Task: estimate the r2SCAN result for SrGa2O4 in C2.
Answer: density 4.753 g/cm³, mean distance to the nearest neighbour 1.929 Å, lattice constant a 9.120 Å, lattice constant b 5.237 Å, lattice constant c 8.529 Å and β of the conventional cell 93.28 °

Task: estimate the r2SCAN result for KRb3Cl4F4 in Amm2 (remark: doubtful).
Answer: hole mass (harmonic mean over directions) 3.521 m_e

Task: estimate the PBEsol result for ordered Zn0.75Cd0.25 in R-3m.
Answer: volume 16.2 Å³/atom

Task: estimate the HSE06 result for Na5H4Cl in Immm (remark: without LO-TO splitting).
Answer: top optical phonon 857 cm-1

Task: estimate the r2SCAN result for MgLaPt2P2 in P-3m1.
Answer: lowest optical phonon at the zone centre (negative if imaginary) 56.99 cm⁻¹

Q: What does HSE06 give for AlNbO4 in F-43m (remark: without LO-TO splitting)?
A: The top optical phonon is 1065 cm-1.

Task: estimate the HISS+SOC result for GeBi2STe3 in R3m (remark: doubtful: the gap is so narrow that the bands may be crossed or inverted).
Answer: calculated smallest direct gap 0.066 eV

Q: What does PET-MAD-S 1.6 (machine-learned potential) give for ordered Hg0.4Zn0.6S in R3m?
A: The energy of formation is -0.67 eV/atom.

Q: What does LDA give for zincblende ZnSe in F-43m (pressure: 2 GPa)?
A: The static permittivity is 9.8.
In experiments on ZnSe (F-43m) at ambient pressure, the static permittivity is 9.1 (clamped).

Task: estimate the PET-OMAD-S (machine-learned potential) result for In2SnS in I-42d.
Answer: bulk modulus 42 GPa

Q: What does vdW-DF give for CaLaTi4Ir6 in I4/mmm (remark: doubtful: it includes the strain energy of another functional's geometry)?
A: The energy of mixing from CaTi2Ir3 and LaTi2Ir3 in the P4/mmm structure is -2.021 meV/atom.

Q: What does HSE06 give for ZrSi2-type HfGe2 (+2% [001] uniaxial strain)?
A: The calculated band gap is 0.00 eV.
Measurements on unstrained HfGe2 (Cmcm) find a band gap of 0 eV (a metal, no gap).